| Crystal | Space group | Functional | Bulk modulus [GPa] |
|---|---|---|---|
| Sc2C | R-3m | r2SCAN meta-GGA | 87 |